Computed values

With r2SCAN+D4, we obtain for MoTe3 [Imm2] an E_f of 0.12 eV/atom. Calculations on CsSn2BS6 [P1] with r2SCAN meta-GGA yield an atomic volume of 26.2 Å³ per atom. With r2SCAN meta-GGA, we obtain for Zr3Nb11C4 [P4mm] an E_f of -0.39 eV/atom. With GGA-PBE, we obtain for KBaYCl6 [P-31c] a theoretical E_g of 5.11 eV. Calculations on NaZnAs [P4/nmm] with HSE06 hybrid DFT yield a theoretical E_g of 1.28 eV. Calculations on Y6Co6Ni16Al [Fm-3m] (double counting: fixed, kelvin: 600) with PBEsol+DMFT at 600 K with a fixed double counting yield a smaller of the magnetic-ion shares of the valence and conduction band edge states in DMFT, taken as 0 when no gap exists or a wide band sets it of 0.0 %. With r2SCAN meta-GGA, we obtain for Zr2RuPtSb2 [R3m] an E_f of -1.02 eV/atom. Calculations on Zn2CoWO6 [R3] with r2SCAN+U yield a maximum atomic magnetic moment μ_max of 2.60 Bohr magnetons, a saturation magnetization of 0.00 T and an energetic preference for ferromagnetism over the lowest-lying alternative ordering of -4 meV per magnetic atom. Calculations on Cd3(AsO4)2 [P-1] with r2SCAN meta-GGA yield a crystal density of 5.52 g/cm3, an energy above the lowest-energy combination of other phases of 10 meV per atom and a cohesion energy of 3.86 eV/atom. With r2SCAN+U, we obtain for Sr2FeTiO6 [P4/mmm] a crystal density of 5.32 g/cm3 and an energy above the lowest-energy combination of other phases of 8 meV per atom. With r2SCAN+U, we obtain for Fe2(AsO4)(PO4) [C2] a maximum atomic magnetic moment μ_max of 3.84 Bohr magnetons, a saturation magnetization of 0.00 T and an energetic preference for ferromagnetism over the lowest-lying alternative ordering of -12.4 meV per magnetic atom. With r2SCAN+rVV10, we obtain for CuAlCl4 [P3121] an E_f of -1.41 eV/atom.